Simulation summary

PBE0-D3(BJ) on r2SCAN+rVV10 geometries predicts that the reaction Si-O + H2O → Si-OH + H-O of one molecule with one Si-O bond in amorphous SiO2 with one OH group to six Si (modelled as Si36O75H6) (lowest found in a search over such bonds) (remark: the same calculation in r2SCAN+rVV10 missed its lab check on reaction energies; the glass is a bond-switching model) has a ΔrE relative to the infinitely separated molecule and glass, negative if exoergic of -0.82 eV.

optB88-vdW//rev-vdW-DF2 gives the reaction Ta(N(CH3)2)3(NH3)* → Ta(N(CH3)2)2(NH3)* + N(CH3)2* on N-terminated ε-TaN(10-11) (remark: the same calculation in rev-vdW-DF2 missed its lab check) an activation energy from the adsorbed reactant of 0.42 eV.

PBE0-D3(BJ)/SMD//B3LYP-D4 predicts that the reaction between H2O2 and Zn(OH)(OZn(OH)(H2O)2)(H2O)2 in water yielding Zn(OH)(OOH)(H2O)2 and Zn(OH)2(H2O)2 (in pure water, 1 M undissociated molecules, continuum solvation only) (remark: checked against only a few measurements) has a free-energy change ΔG from reactants to products at 25 °C of 63.8 kJ mol⁻¹.

DFT (PBEsol) gives (Ga, Cl) co-doped rutile TiO2 with 1 Ga replacing Ti and 1 Cl replacing O in 8 formula units (minimum-energy configuration among those examined, no residual stress, sp. gr. Cm, rutile parent-cell axes (a ≤ b)) (remark: the same calculation in PBEsol on the r2SCAN+rVV10 structure missed its lab check) an optical dielectric constant along the a axis of 6.21, an ε∞ along b of 6.21 and a cc component of the high-frequency dielectric tensor ε∞ of 7.38.